First-principles data

MnBaGe (space group P4/nmm), -2% equibiaxial strain in (100)
functional: DFT (LDA)
net magnetic moment: 1.1 μB/atom

Fe3VZr2 (space group R-3m), under an applied pressure of 16 GPa
functional: DFT-HSE06
remark: doubtful
net magnetic moment: 0.7 μB/atom